{"compound": "rutile germanium oxide", "space_group": "P42/mnm", "system": "hydrogen-vacancy pair (H_i–V_O), defect charge +1, point group C2v", "method": "HSE06 at r2SCAN's lattice", "remark": "the H fills the vacancy", "mean separation of the defect's hydrogen atom from 2 neighbouring germanium atoms [Å]": 1.849}